Crystal  Symmetry  Theory  Largest atomic magnetic moment [μ_B]  μ0M [T]  min(E_non-FM) − EFM [meV per magnetic atom]
NaTlRhMo2O3(PO4)3  Pmn21, #31  r²SCAN+U  0.44  0.00  -70